Calculated properties

Calculations on cubic Sm<sub>3</sub>YRh<sub>4</sub> (Im-3m, no. 229) with PET-OMat-S (machine-learned potential) yield a volume of 21.2 Å³/atom.
With EAM (force field), we obtain for tetragonal Ta<sub>5</sub>Mo<sub>4</sub> (I4/mmm, no. 139) a bulk modulus of 219 GPa.
With PET-MAD-S 1.6 (machine-learned potential), we obtain for TiV13Co2 (Imma) (middle pair) (remark: doubtful: the cells may differ in a second way, such as a distortion that only some of them made, so their differences needn't come from the stated change) an interaction energy of the pair (negative for attraction) of -0.006 eV.
With PBEsol+DMFT, we obtain for substitutional C on the O site (CO) (4-fold site) in orthorhombic BaNb<sub>4</sub>O<sub>6</sub> (Cmmm, no. 65) (1/18 substitution) a largest lasting moment of a d shell in the paramagnet of 0.152 μB and a largest instantaneous moment of a d shell of 1.603 μB.